Calculated properties

bare amorphous Al2O3, Ga atom (bonded to 2 C, and to O of the surface) of intact adsorbed GaMe3, coverage 0.90 per nm²; r2SCAN+rVV10 (remark: one small patch, and a learned potential made the glass; partly dissociated, with a bond stretched by over 18%; at best metastable, as a reacted form is lower); shortest Ga–C bond length 1.94 Å; maximum bond distance r_max(Ga–C) 1.95 Å; adsorbate–substrate bond distance d(Ga–O) 1.91 Å; height h above the top non-H atom of the adsorbate-free slab 1.9 Å